DFT results

Within r2SCAN+rVV10, RbTbSe2 (10-14)/Cu2O (110) is found to have a minimum atom–atom distance between film and substrate of 2.23 Å. Within r2SCAN+rVV10 with HSE06 band edges, GaSb (100) contacted by Pt2Si (100) (remark: this method failed a lab check: a barrier's change between two metals on one substrate) is found to have a Schottky barrier height for electrons of 0.431 eV and a Schottky barrier height for holes of 0.183 eV.